Within r2SCAN, BaLa4Mg5 [P4/mmm, no. 123] is found to have a volume of 33.4 Å³ per atom.
TlYO3 [R-3, no. 148] was studied in r2SCAN, where its volume equals 14.5 Å³ per atom.
CoPd2Pt2 [I4/mmm, no. 139] was studied in r2SCAN, where its volume equals 14.4 Å³ per atom.
Mg2Ni3Sn2 [R3m, no. 160] was studied in r2SCAN, where its volume equals 16.0 Å³ per atom.
Within r2SCAN, Mn5Ge2 [Ibam, no. 72] is found to have a volume of 14.6 Å³ per atom.
ScPd5Sb [P4/mmm, no. 123] was studied in r2SCAN, where its volume equals 17.1 Å³ per atom.
Within r2SCAN, ScHfZn3 [Cmcm, no. 63] is found to have a volume of 17.6 Å³ per atom.
Within r2SCAN, La2Ni4SnSb3 [P-4m2, no. 115] is found to have a volume of 20.1 Å³ per atom.
Sr2Co2Ge2C [C2/m, no. 12] was studied in r2SCAN, where its volume equals 19.0 Å³ per atom.
Within r2SCAN, Na3Np2TiS6 [C2/m, no. 12] is found to have a volume of 22.3 Å³ per atom.
RaPb3Se4 [Cmmm] was studied in r2SCAN+rVV10, where its volume equals 31.5 Å³ per atom.
C5H6O7U [P21, no. 4] was studied in r2SCAN+rVV10, where its volume equals 10.6 Å³ per atom.
Ti6Bi2P [P-62m] was studied in r2SCAN, where its volume equals 18.2 Å³ per atom.
Within r2SCAN+rVV10, Nb3Te5 [P1, no. 1] is found to have a volume of 25.7 Å³ per atom.
Ca4Rh8P7 [P21/m, no. 11] was studied in r2SCAN, where its volume equals 16.8 Å³ per atom.
LiTl3Sb2Se6 [C2/m, no. 12] was studied in r2SCAN+rVV10, where its volume equals 25.9 Å³ per atom.